crystal	space group	method	result	measured
CsRbPtF6	P-31c, No. 163	r2SCAN shifted to the HSE06 gap	refractive index at 589 nm (across c) 1.52; refractive index at 589 nm (along c) 1.50	-
C8H21O4PS	P-1	r2SCAN+rVV10 shifted to the HSE06 gap	refractive index at 589 nm (at 29° from b) 1.58; refractive index at 589 nm (at 17° from c) 1.59; refractive index at 589 nm (at 55° from a) 1.61	-
CaMnSnBr6	P-31c, No. 163	r2SCAN+U+rVV10 shifted to the HSE06 gap	refractive index at 589 nm (across c) 2.18; refractive index at 589 nm (along c) 2.16	-
Bi4O3(BO3)2	P2_1/c, No. 14	r2SCAN shifted to the HSE06 gap	refractive index at 589 nm (along b) 2.25; refractive index at 589 nm (at 43° from c) 2.27; refractive index at 589 nm (at 44° from a) 2.29	-
K3Ce2AcS6	C2/m	r2SCAN+rVV10 shifted to the HSE06 gap	refractive index at 589 nm (perpendicular to the ab plane) 1.96; refractive index at 589 nm (along b) 2.07; refractive index at 589 nm (along a) 2.07	-
Fr2PbF4	I4/mmm	r2SCAN shifted to the HSE06 gap + SOC	refractive index at 589 nm (across c) 1.72; refractive index at 589 nm (along c) 1.70	-
CsYBe2F8	R32	r2SCAN shifted to the HSE06 gap	refractive index at 589 nm (across c) 1.40; refractive index at 589 nm (along c) 1.41	-
C30H36Cl4Mn2N6	P-1, No. 2	r2SCAN+rVV10 shifted to the HSE06 gap	refractive index at 589 nm (at 47° from c) 1.58; refractive index at 589 nm (at 20° from a) 1.78; refractive index at 589 nm (at 43° from c) 1.79	-
Tl3Pr2TmTe6	C2/m, No. 12	r2SCAN+rVV10 shifted to the HSE06 gap	refractive index at 589 nm (along b) 3.60; refractive index at 589 nm (at 28° from c) 3.60; refractive index at 589 nm (at 46° from a) 3.62	-
Ca2RhSbO6	P2_1/c, No. 14	r2SCAN shifted to the HSE06 gap	refractive index at 589 nm (at 3° from a) 2.33; refractive index at 589 nm (nearly perpendicular to the ab plane) 2.34; refractive index at 589 nm (along b) 2.36	-
barium titanium oxide	C2/c, No. 15	r2SCAN shifted to the HSE06 gap	refractive index at 589 nm (along b) 1.98; refractive index at 589 nm (at 21° from a) 2.02; refractive index at 589 nm (at 20° from c) 2.08	BaTiO3 (tetragonal (point group 4mm), P4mm): refractive index = 2.437 (single crystal, in the basal plane)
K2AmF7	C2/c	r2SCAN shifted to the HSE06 gap	refractive index at 589 nm (at 22° from c) 1.87; refractive index at 589 nm (along b) 1.92; refractive index at 589 nm (at 57° from a) 1.93	-